Formula, Symmetry, Theory, dν/dP of the highest-wavenumber mode [cm-1/GPa], Gruneisen parameter of the highest phonon mode, Minimum mode Grüneisen parameter for frequencies at or above 50 cm-1, Bulk modulus of elasticity [GPa], lab value
orthorhombic TiRhAs, Pnma, r2SCAN, 3.0, 1.84, 1.6, 193, -
CaBe2Ge2-type LaNi2As2, -, r2SCAN, 4.0, 1.98, 0.9, 124, -
FeGeO3 clinopyroxene, C2/c, r2SCAN+U, 4.7, 0.68, -0.54, 119, FeGeO3 (phase not stated): bulk modulus 90 GPa